DFT results

compound, symmetry, system, method, remark, result, experiment
C₈H₇BrO₂, "P1̄, triclinic", at 6 gigapascals, r²SCAN+D3(BJ), -, lowest zone-center optical phonon frequency (negative if imaginary) 70.51 1/cm, -
Pb₃GeSn₂, "P3m1, trigonal", -, mBEEF, doubtful: it includes the strain energy of another functional's geometry, formation energy from the elements 0.14 eV/atom, -
Fe3Pd5, Cmmm, no spin, v2-sregTM, -, average DOS within approximately ±0.4 eV of the Fermi level 2.120 states/eV per atom, -
A15 V₃Pd, -, "+2.4% shear, axes [110] and [001]", DFT-HSE06, -, calculated E_g 0.00 eV, "unstrained V3Pd (A15, Pm-3n): band gap 0 eV (a metal, no gap)"
Mg2Pb2SnSe5, I4/mmm, at 2 GPa, DFT-HSE06, -, calculated E_g^dir 0.492 eV, -
Nb₂MnAu₉, "P4/mmm, tetragonal", -, DFT-r2SCAN, -, magnetic moment 0.78 μB/atom, -
RhSeSO₈, "Cm, monoclinic", at 4 gigapascals, rev-vdW-DF2, -, largest atomic spin magnetic moment 0.525 μB, -
CO2, Cmce, at 2 GPa, rVV10, -, calculated E_g 6.38 eV, -
BaMgPb, "P4/nmm, tetragonal", -, DFT-PBEsol, -, C33 48.37 GPa; C44 15.96 GPa; Hill-averaged Poisson ratio 0.237; longitudinal sound velocity v_l (polycrystalline) 3.048 km s⁻¹; polycrystalline transverse sound velocity 1.789 km s⁻¹; Debye temperature from elastic wave velocities 184.0 K, -
YbHg₂P₂, "P3̄m1, trigonal", -, MACE-MPA-0 (machine-learned potential), without LO-TO splitting, highest optical phonon frequency at Γ 239 1/cm, -
Zr₂Ti₄GeAs₂, "Amm2, orthorhombic", +3% (001) biaxial strain, DFT-r2SCAN, -, cell length a 3.805 angstrom; cell length b 12.67 angstrom; c lattice constant 6.861 angstrom; volumetric mass density 5.989 g cm⁻³; mean NN distance 2.677 angstrom; minimum distance from Ge to its nearest neighbors 2.537 angstrom, -
Ag₂TlNbO₄, "I4̄2m, tetragonal", -, evGW@r²SCAN, -, calculated E_g^dir 3.930 eV, -
C2H8BrNOGe, P-1, at 4.5 GPa, HSE06+D3, -, calculated E_g^dir 5.141 eV, -
Cs3CrO8, I-42m, -, vdW-DF2, doubtful, hole eff. mass (directional harmonic avg.) 5.878 m₀, -
CoPS, Pca21, -, DFT-HSE06, -, calculated E_g^dir 2.536 eV; median photon energy of the optical transitions 5.009 eV, -
Ba₆NiAg, "P3̄1c, trigonal", -, DFT-PBEsol, -, bulk modulus B 13 GPa, -
ordered NiBr₀.₅Cl₁.₅, "P1̄, triclinic", "P1̄-ordered, unlike-pair fraction 43%", MS1, doubtful: it includes the strain energy of another functional's geometry, formation energy from the elements -0.49 eV/atom, -
Yb₆O₆SeS₂, "P3̄1m, trigonal", -, DFT-r2SCAN, -, cell length a 6.428 angstrom; c lattice constant 6.541 angstrom; volumetric mass density 9.063 g cm⁻³; mean NN distance 2.328 angstrom, -
La₂YMn₄Sn₄, "Immm, orthorhombic", at 4 gigapascals, SevenNet-0 (machine-learned potential), not the ground state, mean atomic volume 21.9 Å^3/atom, -
Sc₃Al₂Ga₂N₇, "R3m, rhombohedral", -, MACE-MPA-0 (machine-learned potential), -, bulk modulus B 220 GPa, -
YAlO₂S, "P4mm, tetragonal", -2.4% (001) biaxial strain, DFT-r2SCAN, -, mean atomic volume 14.1 Å^3/atom, -
Ga₄AlN₂As₃, "R3m, rhombohedral", at 10 gigapascals, DFT-r2SCAN, -, change in cell volume -8.343 %, -
Sc₂ZrNiCu₂Al₃, "Amm2, orthorhombic", +1.5% (100) biaxial strain, r²SCAN+rVV10, -, average DOS within approximately ±0.2 eV of the Fermi level 0.465 states/eV per atom; mean in-plane stress (negative in compression) 1.174 GPa, -
SrSn₂Se₃, "Immm, orthorhombic", +2.4% uniaxial deformation along [010], PET-OMAD-S (machine-learned potential), -, ΔE vs. the undeformed cell 5.402 meV per atom; applied uniaxial stress (σ > 0 for tension) 2.500 GPa, -